{"formula": "Co8Sn", "sg": "No. 139", "xc": "r2SCAN", "net magnetization [Bohr magnetons per atom]": 1.58}
{"formula": "AsBeGeP", "sg": "No. 9", "case": "substitutional osmium on the germanium site (OsGe)", "xc": "the study of a defect (r2SCAN, against HSE06's band edges)", "defect formation energy at mid-gap under the most favorable growth conditions [eV]": 2.04}
{"formula": "BaCuLaS3", "sg": "No. 62", "xc": "r2SCAN", "calculated density [g cm⁻³]": 5.08, "formation energy ΔEcp relative to the most competing phases [meV/atom]": -49, "energy of cohesion [eV atom⁻¹]": 5.11}
{"formula": "Ti2TaMo2", "sg": "R-3m", "case": "(01-15) surface", "xc": "r2SCAN", "surface energy [J/m2]": 2.47}
{"formula": "α-aluminum oxide", "case": "magnesium interstitial (Mg_i)", "xc": "r2SCAN", "Mg binding energy (one added atom) [eV]": -10.22, "intercalation voltage for one added Mg atom [V]": -5.11, "excess volume of the cell with one added Mg atom over the pristine cell [Å^3]": 25.5, "Δμ_tot of the cell upon incorporation of a single Mg atom [μ_B]": 0.00}
{"formula": "Ag8Hg16In7RuSe32", "sg": "No. 1", "xc": "r2SCAN+rVV10", "ΔHf [eV atom⁻¹]": -0.30}
{"formula": "CuGdKO3", "sg": "No. 11", "xc": "r2SCAN+U+rVV10", "calculated electronic band gap [eV]": 1.24}
{"formula": "LiN2NiSr2", "sg": "No. 47", "xc": "r2SCAN", "bulk modulus B [GPa]": 76}